Simulation summary

According to HSEsol, SnTiSi<sub>2</sub>O<sub>8</sub> [Imm2, No. 44] (remark: doubtful: it includes the strain energy of another functional's geometry) has an E − E(Immm ordering) of -2.185 meV atom⁻¹.

At the r2SCAN meta-GGA level, Hf<sub>3</sub>SiO<sub>8</sub> [Cmmm, No. 65] (Pmmn order) shows an E − E(Immm ordering) of -5.701 meV atom⁻¹.

At the WC level, ordered Sn<sub>0.75</sub>Si<sub>0.25</sub>O<sub>2</sub> [Cmmm, No. 65] (remark: doubtful: it includes the strain energy of another functional's geometry) shows an E − E(Immm ordering) of -16.17 meV atom⁻¹.

At the DFT-LDA level, TiHf<sub>2</sub>N<sub>3</sub> [C2/m, No. 12] (C2/m order) (remark: doubtful: it includes the strain energy of another functional's geometry) shows an E − E(Immm ordering) of 0.276 meV atom⁻¹.

According to MACE-MPA-0 (machine-learned potential), ZnMg<sub>2</sub>O<sub>3</sub> [C2/c, No. 15] has an E − E(Immm ordering) of -1.800 meV atom⁻¹.

At the PBE+D3 level, ordered Sn<sub>0.25</sub>Ge<sub>0.25</sub>Si<sub>0.5</sub>O<sub>2</sub> [Pmmm, No. 47] (remark: doubtful: it includes the strain energy of another functional's geometry) shows an E − E(Immm ordering) of 15.65 meV atom⁻¹.

At the DFT (PBEsol) level, ordered Ge<sub>0.25</sub>Si<sub>0.75</sub>O<sub>2</sub> [Pmm2, No. 25] shows an E − E(Immm ordering) of 3.186 meV atom⁻¹.

According to DFT (PBE), ordered Si<sub>0.25</sub>Ge<sub>0.75</sub>O<sub>2</sub> [Pmm2, No. 25] has an E − E(Immm ordering) of 3.246 meV atom⁻¹.

At the DFT (PBE) level, Na<sub>3</sub>F<sub>2</sub>Cl [C2/c, No. 15] (remark: doubtful: it includes the strain energy of another functional's geometry) shows an E − E(Immm ordering) of -1.596 meV atom⁻¹.

At the LAK level, ZrTi2N3 [C2/m] (C2/m order) (remark: doubtful: it includes the strain energy of another functional's geometry) shows an E − E(Immm ordering) of -5.096 meV atom⁻¹.

According to r2SCAN meta-GGA, ordered Sn<sub>0.75</sub>Ge<sub>0.25</sub>O<sub>2</sub> [Pmmm, No. 47] (remark: doubtful: it includes the strain energy of another functional's geometry) has an E − E(Immm ordering) of 19.93 meV atom⁻¹.

At the DFT (PBE) level, HgCd<sub>2</sub>F<sub>6</sub> [C2/c, No. 15] (remark: doubtful: it includes the strain energy of another functional's geometry) shows an E − E(Immm ordering) of -0.082 meV atom⁻¹.

According to PW91, Nb<sub>2</sub>TaC<sub>3</sub> [C2/m, No. 12] (C2/m order) (remark: doubtful: it includes the strain energy of another functional's geometry) has an E − E(Immm ordering) of 0.352 meV atom⁻¹.

According to DFT-LDA, InY<sub>2</sub>N<sub>3</sub> [C2/c, No. 15] (remark: doubtful: it includes the strain energy of another functional's geometry) has an E − E(Immm ordering) of 2.628 meV atom⁻¹.

At the PBE+D3(BJ) level, dilithium cuprate [C2/c, No. 15] (remark: doubtful: it includes the strain energy of another functional's geometry) shows an E − E(Immm ordering) of 195.8 meV atom⁻¹.

According to r2SCAN meta-GGA, Sn<sub>3</sub>S<sub>2</sub>Se [C2/c, No. 15] (remark: doubtful: it includes the strain energy of another functional's geometry) has an E − E(Immm ordering) of -0.746 meV atom⁻¹.

According to r2SCAN+D3(BJ), HfZr3O8 [Pmm2] has an E − E(Immm ordering) of 0.021 meV atom⁻¹.

According to PET-MAD-S 1.6 (machine-learned potential), Ta<sub>2</sub>ZrC<sub>3</sub> [C2/c, No. 15] has an E − E(Immm ordering) of 1.124 meV atom⁻¹.

At the vdW-DF-cx level, NiCo<sub>2</sub>Si<sub>6</sub> [C2/m, No. 12] (C2/m order) (remark: doubtful: it includes the strain energy of another functional's geometry) shows an E − E(Immm ordering) of 0.989 meV atom⁻¹.